Formula & Space group & Case & Theory & Remark & Result \\
\hline
originally adsorbate-free amorphous Al$_{2}$O$_{3}$ following an uptake of 9.9 HCl per nm² & - & removal of one surface atom as AlCl3(g), 1.11 nm² slab cell & rev-vdW-DF2//r2SCAN+rVV10 & not checked against measurements; a rebuilt layer, which a real surface needn't reach; an upper bound; one patch of a glass that a learned potential made & lowest removal energy found among the sites, with any ligands supplied by the surface 1.88 eV \\
InGaZnO$_{4}$ & P2/m & N-on-O substitution complexed with a W-on-In substitution (NO–WIn), Ga and Zn in ordered rows, defect charge +2, In site: In–O 2.17–2.23 Å (×6), and O site: O–Ga 1.94 Å (×1), O–In 2.21–2.23 Å (×3) & r²SCAN & - & average partial charge from Bader analysis of 2 oxygen atoms 2.2 Å away from the defect center -1.25 e; average partial charge from Bader analysis of 2 oxygen atoms 2.3 Å away from the defect center -1.23 e; average partial charge from Bader analysis of 2 indium atoms 2.7 Å away from the defect center 1.93 e; net atomic charge from Bader analysis for one Ga atom 2.7 Å from the center of the defect 1.91 e; net atomic charge from Bader analysis for one O atom 3.0 Å from the center of the defect -1.29 e; net atomic charge from Bader analysis for one O atom 3.2 Å from the center of the defect -1.31 e \\